First-principles data

| crystal | symmetry | method | net magnetization [μ_B/atom] |
|---|---|---|---|
| Ga$_4$SnSb$_2$Te | I-42m, tetragonal | HSE06+D3 | 0.00 |
| B2 LuMg | Pm-3m, cubic | DFT (r2SCAN) | 0.00 |
| Sr2MgIrO6 | I4/m | DFT (r2SCAN) | 0.00 |
| AgMg2InS4 | Pmn21 | r2SCAN+rVV10 | 0.00 |